SevenNet-0 (machine-learned potential) predicts that a neutral S vacancy (site 2 of 2) in BaPbS$_{2}$O$_{8}$ (space group Pmc2$_{1}$) (24-atom simulation cell, with respect to the elemental phases) has a formation energy E$_{f}$ of 8.59 eV.